When near-interface Cu_In in an a-HfO2/a-In3GaZn2O8 stack (6-coordinated site (all O) in amorphous In3GaZn2O8, 0.6 Å away from interface 2) is calculated with HISS (remark: one site in one model; includes a wider rearrangement of the stack; involves a charge at which the stack's own anions bond to each other; not converged with the cell's size), the defect effective U parameter centered on charge state 0 is -0.59 eV.

We ran LAK on r2SCAN geometries on a Ga atom (bonded to 5 O; 3.90 Å from the defect) at an O vacancy with one H 2.1 Å away (charge -1; as H on metal; the missing O was bonded to 1 In and 2 Ga; the metals nearest to the vacant site are Ga at 1.6 Å, Ga at 1.6 Å, In at 2.3 Å, Ga at 3.5 Å and Ga at 3.8 Å) in amorphous 2:3:1 indium-gallium-zinc oxide (remark: such values missed their lab check; a learned potential made the glass; metals trap two of the electrons, and in HSE06 such forms are almost never as stable as charge +1) and found that its ⁷¹Ga quadrupole coupling C_Q (eQV_zz/h) is -36.0 MHz.

We ran RPBE-D3//r2SCAN+rVV10 on O2 on hydroxylated m-ZrO2 (-111) with 2.3 on-top OH, 2.3 bridging OH and 2.3 co-adsorbed H2O molecules per nm² (molecularly adsorbed at 0.75 per nm²) (remark: not checked against measurements) and found that its ΔE_ads (negative means binding) is -0.10 eV.

We ran optB88-vdW on rev-vdW-DF2 geometries on an ordered monolayer of the alcohol C4H10O (R-OH → RO* + ½ H2, R = butyl) on bare TiN(100) surface (Γ = 3.74 molecules nm⁻², 1/cell) (remark: this kind of calculation missed its lab check; such changes were mostly too negative; noisy by about 0.05 eV) and found that its work function shift ΔΦ on coating is 0.05 eV.

When tetragonal (P42/nmc) HfO2:Nd with Nd at a cation-site fraction of 6.25% and compensating V_O at an O-site fraction of 1.56% (epitaxially strained to the (111) plane of the polar phase at 0% biaxial strain, in its own lowest-energy orientation, single Hf30Nd2O63 SQS) is calculated with HSE06 on r2SCAN+rVV10 geometries (remark: not checked against measurements; the tetragonal cell is distorted, and is tetragonal only on average; 4f levels left out), the highest occupied electronic level measured from that of the polar Pca2_1 film, with energies lined up at the anions is -0.03 eV and the conduction band minimum relative to that of the polar Pca21 film (aligned at the anions) is 0.91 eV.

When the reaction La-O-H* + ZnEt2 → La-O-ZnEt* + C2H6 (next cycle's ligand exchange; following O-H* + LaCp3 → O-La(C5H5)2* + CpH and then O-La(C5H5)2* + H2O → O-La(C5H5)(OH)* + CpH and then O-La(C5H5)(OH)* + H2O → O-La(OH)2* + CpH; the grafted La is bonded to two O and two OH of the surface) on hydroxylated α-cristobalite SiO2(101) (single silanols, 4.9 OH/nm²) (lateral cell size 1.63 nm²) is calculated with rev-vdW-DF2//r2SCAN+rVV10 (remark: r2SCAN+rVV10 missed its lab check on barriers; a higher saddle may lie on the way; the starting surface has a lower form), the energy of the transition state with respect to the infinitely separated reactants is -0.50 eV and the reverse barrier height measured from the adsorbed product state is 1.88 eV.

We ran RPBE on r2SCAN+rVV10 geometries on a ferroelectric Pca2_1 ZrO2(111) film sandwiched between Ru(0001) electrodes under short-circuit conditions (6 cation planes thick, hcp Ru strained to fit the film, abrupt single-domain model, polarization counted from cubic fluorite, with 1/2 O added for each outermost cation at its top interface, at the bottom electrode) (remark: the same calculation in r2SCAN+rVV10 missed its lab check; includes any change in the interface's bonding) and found that its change in electron Schottky barrier height on polarization reversal (P away from minus toward the electrode) is -0.18 eV.

When gaseous MoF5(NCO) (name: pentafluoro(isocyanato)molybdenum) is calculated with G0W0@ωB97X-D3(BJ)//ωB97X-D3(BJ) (remark: not checked against measurements), the binding energy of occupied level 13 counted down from the HOMO, degenerate levels counted once is 30.0 eV, the binding energy of occupied level 14 counted down from the HOMO, degenerate levels counted once is 35.5 eV, the binding energy of occupied level 15 counted down from the HOMO, degenerate levels counted once is 36.5 eV and the binding energy of occupied level 16 counted down from the HOMO, degenerate levels counted once is 37.3 eV.